DFT results

compound, symmetry, case, theory, computed band gap [eV]
Sc2GaN3, Pmmm, -, HLE17, 1.00
Ga3Al2AsSb4, Imm2, +1.5% axial strain along [010] at fixed cross-section, HSEsol, 0.81
Cu2ZnBr4, P-42m, at p = 4.5 GPa, rSCAN, 1.67
Mg3Zn2Te5, I-4m2, on the lattice of Cd3Zn2Te5, DFT (LDA), 1.37